{"formula": "amorphous In-Ga-Zn oxide (In:Ga:Zn = 1:3:6)", "case": "H atom (neighbours Ga at 1.58 Å (which has 3 O), Zn at 2.02 Å (3 O), Zn at 2.15 Å (4 O); nearest O at 2.37 and 2.72 Å) at an O vacancy holding one H (charge -1; as H on metal; the missing O was bonded to 1 Ga and 3 Zn; nearest metals Ga at 1.8 Å, Zn at 2.0 Å, Zn at 2.0 Å, Zn at 2.6 Å and In at 3.3 Å)", "xc": "r²SCAN", "remark": "such values missed their lab check, which had only other elements; a learned potential made the glass; it may ionize in a larger cell; metals trap two of the electrons, and in HSE06 such forms are almost never as stable as charge +1", "quadrupolar coupling C_Q(²H) [MHz]": 0.073, "asymmetry parameter η of the electric field gradient tensor": 0.27}
{"formula": "amorphous Ga-Zn-O with Ga:Zn = 1:1", "case": "H atom (of a hydroxyl; nearest O at 0.994 and 1.69 Å; its O has Ga at 1.88 Å (which has 5 O), Zn at 2.02 Å (4 O)) at interstitial H (charge +1; as a hydroxyl; nearest metals Zn at 2.2 Å, Ga at 2.3 Å, Zn at 2.4 Å, Zn at 2.6 Å and Ga at 2.6 Å)", "xc": "r²SCAN", "remark": "such values missed their lab check, which had only other elements; a learned potential made the glass", "quadrupolar coupling C_Q(²H) [MHz]": 0.204, "asymmetry parameter η of the electric field gradient tensor": 0.10}
{"formula": "amorphous Ga-Zn-O with Ga:Zn = 2:1", "case": "H atom (of a hydroxyl; nearest O at 0.986 and 1.74 Å; its O has Ga at 2.00 Å (which has 3 O), Zn at 2.07 Å (5 O), Zn at 2.23 Å (4 O)) at interstitial H (charge -1; as a hydroxyl; nearest metals Zn at 2.4 Å, Ga at 2.4 Å, Ga at 2.4 Å, Zn at 2.5 Å and Ga at 2.6 Å)", "xc": "HSE06 on r2SCAN geometries", "remark": "such values missed their lab check, which had only other elements; a learned potential made the glass; metals trap two of the electrons; includes a lasting rearrangement of the glass", "quadrupolar coupling C_Q(²H) [MHz]": 0.226, "asymmetry parameter η of the electric field gradient tensor": 0.09}
{"formula": "a-In–Ga–Zn–O with cation ratio In:Ga:Zn = 4:1:1", "case": "H atom (neighbours Zn at 1.68 Å (which has 3 O), In at 1.87 Å (4 O); nearest O at 2.56 and 2.61 Å) at an O vacancy holding one H (charge -1; as H on metal; the missing O was bonded to 2 In, 1 Ga and 1 Zn; nearest metals In at 1.7 Å, Ga at 1.8 Å, Zn at 2.3 Å, In at 2.5 Å and Zn at 3.8 Å)", "xc": "HSE06 on r2SCAN geometries", "remark": "such values missed their lab check, which had only other elements; a learned potential made the glass; metals trap two of the electrons, and in HSE06 such forms are almost never as stable as charge +1", "quadrupolar coupling C_Q(²H) [MHz]": 0.087, "asymmetry parameter η of the electric field gradient tensor": 0.04}
{"formula": "a-InGaZnO4", "case": "H atom (of a hydroxyl; nearest O at 0.978 and 1.76 Å; its O has In at 2.05 Å (which has 6 O), In at 2.12 Å (6 O)) at interstitial H (charge +1; as a hydroxyl; nearest metals Ga at 2.3 Å, In at 2.5 Å, Zn at 2.5 Å, In at 2.8 Å and In at 3.4 Å)", "xc": "r²SCAN", "remark": "such values missed their lab check, which had only other elements; a learned potential made the glass; includes a lasting rearrangement of the glass", "quadrupolar coupling C_Q(²H) [MHz]": 0.245, "asymmetry parameter η of the electric field gradient tensor": 0.10}